Calculated properties

compound & symmetry & functional & result \\
\hline
IrYCaO6 & P-31c, #163 & HSE06 & computed band gap 0.3 eV \\
Pd6Ca2P3 & P-62m, #189 & r2SCAN & rigidity modulus 43.7 GPa; tensile modulus 117 GPa; Poisson's ratio 0.34; crystallographic density Dx 7.12 g/cm^3; B 121 GPa; universal anisotropy index A^U 0.02 \\
La3Co2Ge7 & Cmmm & r2SCAN & Ge 4s orbital occupancy per atom 1.4; Ge 4s-band center vs. EF (occupied states) -8.40 eV; Ge 4p orbital occupancy per atom 2.7; Ge 4p-band center vs. EF (occupied states) -2.85 eV \\
Ac2UO6 & Immm & r2SCAN & energy separation ΔE to the next valence band 0.14 eV \\
Mn3Ga2Br8 & C2/m & r²SCAN+U+rVV10 shifted to the HSE06 gap & refractive index n along [010] at λ = 589 nm 2.08; n (λ = 589 nm, E at 6° to c) 2.10; index of refraction at 589 nm approximately perpendicular to the bc-plane 2.16 \\
ZnAgLa & C2/m, #12 & r2SCAN & zinc electric field gradient (Vzz) 5.54 ×10²¹ V/m²; EFG asymmetry parameter η at the Zn site 0.03; magnitude of e²qQ/h at the Zn site 16.3 MHz; highest-frequency Zn NQR line 4.90 MHz \\
Ir5HfY4 & P4/mmm, #123 & r2SCAN & imaginary part of the interband dielectric function at 3 eV 8.7; imaginary part of the interband dielectric function at 5 eV 13 \\
CrLi3NaSbO6 & C2, #5 & r²SCAN+U & density of states effective mass for electrons 0.71 m₀; NC (300 K) 1.5e+19 cm^-3; splitting between the lowest CB and the next like-spin CB 0.32 eV; effective mass of holes 9.3 m₀; hole DOS mass mdh 9.6 m₀; effective valence band density of states (300 K) 7.4e+20 cm^-3 \\
BiPd3As & Immm, #71 & HSE06 & computed band gap 0.0 eV \\
Sc6BiAs2P3 & C2/m & r2SCAN & lightness (L*) 69; color coordinate a* 2; CIELAB b* -1; colour coordinate C* (CIELAB) 2 \\
Ir4TiCa2Ge3 & P-4m2, #115 & r2SCAN & elastic stiffness constant C11 203 GPa; elastic stiffness constant C12 117 GPa; elastic stiffness constant C13 112 GPa; elastic stiffness constant C33 232 GPa; elastic stiffness constant C44 50.5 GPa; elastic stiffness constant C66 82.9 GPa \\
Ni5Sb & Cmmm & r2SCAN & lightness (L*) 83; color coordinate a* -1; CIELAB b* 6; colour coordinate C* (CIELAB) 6 \\